1. Al substituting for Ti at the Σ3 (112)[1-10] symmetric tilt grain boundary in rock-salt TiN, substitutional at the most compressed Ti site, one solute per 0.88 nm²: r²SCAN (remark: not checked against measurements) solute binding energy relative to a substitutional site in bulk TiN, negative if bound -0.04 eV